Calculated properties

crystal  symmetry  case  functional  result
tetragonal YPd2Ge2  I4/mmm  -0.5% uniaxial strain along [100]  PET-OMat-S (machine-learned potential)  E(ε) − E(0) 0.133 meV per atom; σ (uniaxial, tension positive) -0.446 GPa
orthorhombic La2PdSi  Amm2  on the lattice of La2CuSi  r²SCAN  mean density of states in a window of roughly ±0.2 eV centred on E_F 0.780 states/eV per atom; average Fermi velocity 2.499 10⁵ m/s; direction-averaged ω_p 2.416 eV; direction-averaged resistivity scaling figure of merit (ρ_0λ) 26.03 10⁻¹⁶ Ω m²